First-principles data

Q: What does r²SCAN give for the 8 O atoms (those within 4 Å of the defect) at an O vacancy (charge +2; the missing O was bonded to 2 In and 1 Ga; nearest metals In at 2.2 Å, Ga at 2.3 Å, Zn at 2.8 Å and In at 3.3 Å) in low-density amorphous InGaZnO4 (4.75 g/cm³) (remark: not checked against measurements; a learned potential made the glass; includes a lasting rearrangement of the glass; without the cell's charged background, about 0.2 eV higher per unit of positive charge)?
A: The mean initial-state O 1s binding-energy shift (relative to the same atoms without the defect) is 0.30 eV.

Q: What does r²SCAN give for the 11 non-hydroxyl O atoms (those within 4 Å of the defect) at interstitial H (charge -1; as a hydroxyl; nearest metals Zn at 2.3 Å, In at 2.4 Å, In at 2.7 Å, In at 2.8 Å and In at 3.0 Å) in amorphous In-Ga-Zn oxide (In:Ga:Zn = 3:1:2) (remark: not checked against measurements; a learned potential made the glass; metals trap two of the electrons, and in HSE06 such forms are almost never as stable as charge +1; includes a lasting rearrangement of the glass; without the cell's charged background, about 0.2 eV higher per unit of positive charge)?
A: The mean initial-state O 1s binding-energy shift (relative to the same atoms without the defect) is 0.20 eV.

Q: What does r²SCAN give for the 11 O atoms (those within 4 Å of the defect) at an O vacancy (charge 0; the missing O was bonded to 2 In and 1 Ga; nearest metals Ga at 1.6 Å, In at 2.2 Å, In at 2.6 Å, Ga at 3.0 Å and In at 3.6 Å) in amorphous In-Ga oxide (In:Ga = 3:1) (remark: not checked against measurements; a learned potential made the glass)?
A: The mean initial-state O 1s binding-energy shift (relative to the same atoms without the defect) is -0.08 eV.

Task: estimate the PBEsol on r2SCAN geometries result for the model's 51 O atoms bonded to four Hf in the monoclinic HfO2(001) in a stack of monoclinic-phase HfO2(001) capacitor with Ti3AlC(001) electrodes (remark: atoms' shifts narrowly missed their lab check; one small model of the interface; the stack's own moments are left out; the shift's zero is unsure by a few tenths of an eV).
Answer: mean initial-state O 1s binding-energy shift (relative to the mean line 3 to 5.5 Å from the metal in the monoclinic HfO2(001)) 0.19 eV, lowest initial-state O 1s binding-energy shift (relative to the mean line 3 to 5.5 Å from the metal in the monoclinic HfO2(001)) -0.04 eV and highest initial-state O 1s binding-energy shift (relative to the mean line 3 to 5.5 Å from the metal in the monoclinic HfO2(001)) 0.37 eV

Q: What does r²SCAN give for the 16 O atoms (those within 4 Å of the defect) at an O vacancy holding two H (charge 0; as two H on metals; the missing O was bonded to 3 In; nearest metals In at 2.0 Å, In at 2.2 Å, In at 2.3 Å, Ga at 3.0 Å and Zn at 3.1 Å) in amorphous In-Ga-Zn oxide (In:Ga:Zn = 4:2:3) (remark: not checked against measurements; a learned potential made the glass)?
A: The mean initial-state O 1s binding-energy shift (relative to the same atoms without the defect) is 0.00 eV.

Task: estimate the PBEsol on r2SCAN geometries result for the model's 5 O atoms bonded to two Hf and one Mo in the monoclinic HfO2(010) in a stack of monoclinic HfO2(010) between Mo(110) electrodes (remark: atoms' shifts narrowly missed their lab check; one small model of the interface; the shift's zero is unsure by a few tenths of an eV).
Answer: mean initial-state O 1s binding-energy shift (relative to the mean line 3 to 5.5 Å from the metal in the monoclinic HfO2(010)) -0.08 eV, lowest initial-state O 1s binding-energy shift (relative to the mean line 3 to 5.5 Å from the metal in the monoclinic HfO2(010)) -0.27 eV and highest initial-state O 1s binding-energy shift (relative to the mean line 3 to 5.5 Å from the metal in the monoclinic HfO2(010)) 0.18 eV

Q: What does r²SCAN give for the 17 O atoms (those within 4 Å of the defect) at an O vacancy holding two H (charge 0; as two H on metals; the missing O was bonded to 4 In and 1 Zn; nearest metals Zn at 1.7 Å, In at 2.4 Å, In at 2.6 Å, In at 2.7 Å and In at 2.7 Å) in amorphous indium-zinc oxide (5:1 In:Zn) (remark: not checked against measurements; a learned potential made the glass)?
A: The mean initial-state O 1s binding-energy shift (relative to the same atoms without the defect) is 0.08 eV.

Task: estimate the r²SCAN result for the 11 O atoms (those within 4 Å of the defect) at interstitial H (charge -1; as H on metal; nearest metals Zn at 1.7 Å, Zn at 1.7 Å, Zn at 1.8 Å, Zn at 2.8 Å and In at 3.2 Å) in amorphous indium-zinc oxide (1:2 In:Zn) (remark: not checked against measurements; a learned potential made the glass; it may ionize in a larger cell; usually not the lowest form at this charge; without the cell's charged background, about 0.2 eV higher per unit of positive charge).
Answer: mean initial-state O 1s binding-energy shift (relative to the same atoms without the defect) -0.22 eV

Task: estimate the r²SCAN result for the 9 O atoms (those within 4 Å of the defect) at an O vacancy (charge +2; the missing O was bonded to 2 In and 1 Zn; nearest metals In at 2.1 Å, Zn at 2.2 Å, In at 2.3 Å, Zn at 2.9 Å and In at 2.9 Å) in amorphous In-Zn oxide (In:Zn = 1:1) (remark: not checked against measurements; a learned potential made the glass; without the cell's charged background, about 0.2 eV higher per unit of positive charge).
Answer: mean initial-state O 1s binding-energy shift (relative to the same atoms without the defect) 0.34 eV

Q: What does r²SCAN give for the 13 non-hydroxyl O atoms (those within 4 Å of the defect) at interstitial H (charge -1; as a hydroxyl; nearest metals In at 2.4 Å, In at 2.6 Å, In at 2.7 Å, In at 2.8 Å and Ga at 3.1 Å) in amorphous indium-gallium oxide (2:1 In:Ga) (remark: not checked against measurements; a learned potential made the glass; metals trap two of the electrons, and in HSE06 such forms are almost never as stable as charge +1; without the cell's charged background, about 0.2 eV higher per unit of positive charge)?
A: The mean initial-state O 1s binding-energy shift (relative to the same atoms without the defect) is 0.17 eV.

Q: What does PBEsol on r2SCAN geometries give for the model's 66 O atoms bonded to two Si in the amorphous SiO2 in a stack of amorphous SiO2 layer between (0001)-oriented ruthenium electrodes with an additional 1.1 oxygen atoms per square nanometre (remark: atoms' shifts narrowly missed their lab check; one small model of the interface; the shift's zero is unsure by a few tenths of an eV)?
A: The mean initial-state O 1s binding-energy shift (relative to the mean line 3 to 5.5 Å from the metal in the amorphous SiO2) is -0.09 eV, the lowest initial-state O 1s binding-energy shift (relative to the mean line 3 to 5.5 Å from the metal in the amorphous SiO2) is -0.68 eV and the highest initial-state O 1s binding-energy shift (relative to the mean line 3 to 5.5 Å from the metal in the amorphous SiO2) is 0.48 eV.

Q: What does r²SCAN give for the 11 O atoms (those within 4 Å of the defect) at an O vacancy (charge +2; the missing O was bonded to 1 In and 2 Ga; nearest metals In at 2.2 Å, Ga at 3.0 Å, Ga at 3.0 Å, Zn at 3.1 Å and Ga at 3.4 Å) in a-In–Ga–Zn–O with cation ratio In:Ga:Zn = 1:1:2 (remark: not checked against measurements; a learned potential made the glass; without the cell's charged background, about 0.2 eV higher per unit of positive charge)?
A: The mean initial-state O 1s binding-energy shift (relative to the same atoms without the defect) is 0.23 eV.

Q: What does r²SCAN give for the 10 O atoms (those within 4 Å of the defect) at an O vacancy (charge 0; the missing O was bonded to 2 Ga and 1 Zn; nearest metals Ga at 1.3 Å, Ga at 1.3 Å, Zn at 3.0 Å, Zn at 3.0 Å and Zn at 3.5 Å) in a-In–Ga–Zn–O with cation ratio In:Ga:Zn = 1:3:6 (remark: not checked against measurements; a learned potential made the glass; includes a lasting rearrangement of the glass)?
A: The mean initial-state O 1s binding-energy shift (relative to the same atoms without the defect) is -0.21 eV.

Q: What does r²SCAN give for the 12 O atoms (those within 4 Å of the defect) at an O vacancy (charge +2; the missing O was bonded to 3 In; nearest metals In at 1.9 Å, In at 2.3 Å, In at 2.4 Å, In at 3.1 Å and Ga at 3.2 Å) in amorphous indium-gallium oxide (1:1 In:Ga) (remark: not checked against measurements; a learned potential made the glass; without the cell's charged background, about 0.2 eV higher per unit of positive charge)?
A: The mean initial-state O 1s binding-energy shift (relative to the same atoms without the defect) is 0.14 eV.

Q: What does r²SCAN give for the 14 non-hydroxyl O atoms (those within 4 Å of the defect) at interstitial H (charge +1; as a hydroxyl; nearest metals Zn at 2.3 Å, Ga at 2.4 Å, Zn at 2.6 Å, Zn at 2.8 Å and Ga at 3.1 Å) in amorphous gallium-zinc oxide (2:1 Ga:Zn) (remark: not checked against measurements; a learned potential made the glass; without the cell's charged background, about 0.2 eV higher per unit of positive charge)?
A: The mean initial-state O 1s binding-energy shift (relative to the same atoms without the defect) is 0.17 eV.

Q: What does r²SCAN give for the 12 O atoms (those within 4 Å of the defect) at interstitial H (charge -1; as H on metal; nearest metals Ga at 1.5 Å, Ga at 2.8 Å, Ga at 3.1 Å, Ga at 3.3 Å and In at 3.4 Å) in amorphous indium-gallium oxide (1:5 In:Ga) (remark: not checked against measurements; a learned potential made the glass; usually not the lowest form at this charge; without the cell's charged background, about 0.2 eV higher per unit of positive charge)?
A: The mean initial-state O 1s binding-energy shift (relative to the same atoms without the defect) is -0.13 eV.

Q: What does r²SCAN give for the 15 O atoms (those within 4 Å of the defect) at an O vacancy holding one H (charge +1; as H on metal; the missing O was bonded to 2 Ga and 1 Zn; nearest metals Ga at 1.9 Å, Ga at 2.0 Å, Ga at 3.2 Å, Ga at 3.3 Å and Zn at 3.5 Å) in amorphous gallium-zinc oxide (5:1 Ga:Zn) (remark: not checked against measurements; a learned potential made the glass; without the cell's charged background, about 0.2 eV higher per unit of positive charge)?
A: The mean initial-state O 1s binding-energy shift (relative to the same atoms without the defect) is -0.01 eV.

Q: What does r²SCAN give for the 14 O atoms (those within 4 Å of the defect) at an O vacancy (charge 0; the missing O was bonded to 1 Ga and 2 Zn; nearest metals Ga at 1.5 Å, Zn at 1.6 Å, Zn at 2.0 Å, Ga at 3.1 Å and Zn at 3.6 Å) in amorphous gallium-zinc oxide (1:2 Ga:Zn) (remark: not checked against measurements; a learned potential made the glass)?
A: The mean initial-state O 1s binding-energy shift (relative to the same atoms without the defect) is 0.00 eV.

Q: What does PBEsol on HSE06 geometries give for the model's 2 O atoms bonded to one Hf, one Si and one Zr in the amorphous SiO2 on the channel's lower face in a stack of Hf0.5Zr0.5O2/SiO2 bilayer on (001) silicon (remark: atoms' shifts narrowly missed their lab check; one small model of the interface; includes this model's interface dipole)?
A: The mean initial-state O 1s binding-energy shift (relative to the mean line inside the amorphous SiO2 on the channel's upper face) is 0.15 eV, the lowest initial-state O 1s binding-energy shift (relative to the mean line inside the amorphous SiO2 on the channel's upper face) is 0.07 eV and the highest initial-state O 1s binding-energy shift (relative to the mean line inside the amorphous SiO2 on the channel's upper face) is 0.23 eV.

Task: estimate the r²SCAN result for the 91 O atoms in a-In–Ga–Zn–O with cation ratio In:Ga:Zn = 2:1:2 (pristine, quenched model 4) (remark: not checked against measurements; a learned potential made the glass).
Answer: mean initial-state O 1s binding-energy shift (of the 6 bonded to 2 In and 1 Ga, relative to the mean of all) -0.11 eV, mean initial-state O 1s binding-energy shift (of the 13 bonded to 2 In, 1 Ga and 1 Zn, relative to the mean of all) 0.18 eV, mean initial-state O 1s binding-energy shift (of the 4 bonded to 2 In and 1 Zn, relative to the mean of all) -0.36 eV, mean initial-state O 1s binding-energy shift (of the 8 bonded to 2 In and 2 Zn, relative to the mean of all) 0.02 eV, mean initial-state O 1s binding-energy shift (of the 4 bonded to 3 In, relative to the mean of all) -0.40 eV and mean initial-state O 1s binding-energy shift (of the 10 bonded to 3 In and 1 Zn, relative to the mean of all) -0.03 eV

Task: estimate the r²SCAN result for the 13 non-hydroxyl O atoms (those within 4 Å of the defect) at interstitial H (charge +1; as a hydroxyl; nearest metals Ga at 2.4 Å, In at 2.5 Å, Ga at 2.7 Å, Ga at 2.8 Å and In at 3.2 Å) in a-In–Ga–Zn–O with cation ratio In:Ga:Zn = 2:2:1 (remark: not checked against measurements; a learned potential made the glass; without the cell's charged background, about 0.2 eV higher per unit of positive charge).
Answer: mean initial-state O 1s binding-energy shift (relative to the same atoms without the defect) 0.03 eV

Q: What does r²SCAN give for the 11 O atoms (those within 4 Å of the defect) at interstitial H (charge -1; as H on metal; nearest metals In at 1.8 Å, In at 2.1 Å, Zn at 2.2 Å, Zn at 2.8 Å and Ga at 3.0 Å) in a-In–Ga–Zn–O with cation ratio In:Ga:Zn = 4:1:1 (remark: not checked against measurements; a learned potential made the glass; the structure isn't a minimum in HSE06; usually not the lowest form at this charge; without the cell's charged background, about 0.2 eV higher per unit of positive charge)?
A: The mean initial-state O 1s binding-energy shift (relative to the same atoms without the defect) is -0.07 eV.

Task: estimate the r²SCAN result for the 96 O atoms in amorphous indium-zinc oxide (2:1 In:Zn) (pristine, quenched model 1) (remark: not checked against measurements; a learned potential made the glass).
Answer: mean initial-state O 1s binding-energy shift (of the 9 bonded to 2 In and 1 Zn, relative to the mean of all) -0.16 eV, mean initial-state O 1s binding-energy shift (of the 19 bonded to 2 In and 2 Zn, relative to the mean of all) -0.04 eV, mean initial-state O 1s binding-energy shift (of the 13 bonded to 3 In, relative to the mean of all) -0.23 eV, mean initial-state O 1s binding-energy shift (of the 25 bonded to 3 In and 1 Zn, relative to the mean of all) 0.07 eV, mean initial-state O 1s binding-energy shift (of the 17 bonded to 4 In, relative to the mean of all) 0.17 eV and mean initial-state O 1s binding-energy shift (of the 5 bonded to 1 In and 3 Zn, relative to the mean of all) 0.01 eV

Task: estimate the PBEsol on HSE06 geometries result for the model's 4 O atoms bonded to two Ga and two Zn in the amorphous InGa3Zn2O8 in a stack of amorphous Al2O3/amorphous InGa3Zn2O8 heterostructure (remark: atoms' shifts narrowly missed their lab check; one small model of the interface).
Answer: mean initial-state O 1s binding-energy shift (relative to the mean line inside the amorphous InGa3Zn2O8) 0.29 eV, lowest initial-state O 1s binding-energy shift (relative to the mean line inside the amorphous InGa3Zn2O8) -0.07 eV and highest initial-state O 1s binding-energy shift (relative to the mean line inside the amorphous InGa3Zn2O8) 0.81 eV

Task: estimate the r²SCAN result for the 12 O atoms (those within 4 Å of the defect) at interstitial H (charge -1; as H on metal; nearest metals Zn at 1.7 Å, Ga at 1.9 Å, Ga at 2.5 Å, Ga at 2.8 Å and Zn at 3.1 Å) in a-In–Ga–Zn–O with cation ratio In:Ga:Zn = 1:2:1 (remark: not checked against measurements; a learned potential made the glass; usually not the lowest form at this charge; includes a lasting rearrangement of the glass; without the cell's charged background, about 0.2 eV higher per unit of positive charge).
Answer: mean initial-state O 1s binding-energy shift (relative to the same atoms without the defect) -0.15 eV

Task: estimate the r²SCAN result for the 12 non-hydroxyl O atoms (those within 4 Å of the defect) at interstitial H (charge -1; as a hydroxyl; nearest metals Zn at 2.4 Å, Ga at 2.5 Å, In at 2.6 Å, In at 2.7 Å and In at 2.8 Å) in a-In–Ga–Zn–O with cation ratio In:Ga:Zn = 5:1:3 (remark: not checked against measurements; a learned potential made the glass; metals trap two of the electrons, and in HSE06 such forms are almost never as stable as charge +1; without the cell's charged background, about 0.2 eV higher per unit of positive charge).
Answer: mean initial-state O 1s binding-energy shift (relative to the same atoms without the defect) -0.09 eV

Q: What does r²SCAN give for the 14 O atoms (those within 4 Å of the defect) at an O vacancy holding one H (charge -1; as H on metal; the missing O was bonded to 3 In; nearest metals In at 1.8 Å, In at 1.9 Å, In at 2.1 Å, Ga at 3.5 Å and In at 3.7 Å) in amorphous In-Ga-Zn oxide (In:Ga:Zn = 3:1:1) (remark: not checked against measurements; a learned potential made the glass; it may ionize in a larger cell; metals trap two of the electrons, and in HSE06 such forms are almost never as stable as charge +1; without the cell's charged background, about 0.2 eV higher per unit of positive charge)?
A: The mean initial-state O 1s binding-energy shift (relative to the same atoms without the defect) is -0.04 eV.

Task: estimate the PBEsol on HSE06 geometries result for the model's 5 O atoms bonded to one Ga, one In and one Si in the amorphous SiO2 in a stack of amorphous SiO2/amorphous InGaZnO4 heterostructure (remark: atoms' shifts narrowly missed their lab check; one small model of the interface; includes this model's interface dipole).
Answer: mean initial-state O 1s binding-energy shift (relative to the mean line inside the amorphous InGaZnO4) 0.10 eV, lowest initial-state O 1s binding-energy shift (relative to the mean line inside the amorphous InGaZnO4) -0.30 eV and highest initial-state O 1s binding-energy shift (relative to the mean line inside the amorphous InGaZnO4) 0.56 eV

Q: What does r²SCAN give for the 11 O atoms (those within 4 Å of the defect) at an O vacancy (charge +2; the missing O was bonded to 4 In; nearest metals In at 2.2 Å, In at 2.5 Å, In at 2.6 Å, In at 2.6 Å and Zn at 2.9 Å) in amorphous indium-zinc oxide (1:3 In:Zn) (remark: not checked against measurements; a learned potential made the glass; without the cell's charged background, about 0.2 eV higher per unit of positive charge)?
A: The mean initial-state O 1s binding-energy shift (relative to the same atoms without the defect) is 0.31 eV.